When the gas-phase reaction Ir(Me-amd)(CO)₂ + Cl → Ir(CH₃NC(CH₂)NCH₃)(CO)₂ + HCl (Me-amd: N,N'-dimethylacetamidinate) is calculated with transition-state theory with Eckart tunneling on ωB97M-V//ωB97X-D3(BJ) (remark: not checked against measurements; overstated, as the saddle lies below the reactants; the pair may be trapped as a complex), the log10 of the fraction of collisions leading to reaction at 100 °C (high-pressure limit) is -1.0, the log10 of the fraction of collisions leading to reaction at 200 °C (high-pressure limit) is -1.5, the log10 of the fraction of collisions leading to reaction at 300 °C (high-pressure limit) is -1.7 and the log10 of the fraction of collisions leading to reaction at 400 °C (high-pressure limit) is -1.9.